Calculated properties

- (001) γ-AlLiO₂ surface, 14.1 Å thick film: DFT-LDA conduction band minimum below the vacuum level 2.78 eV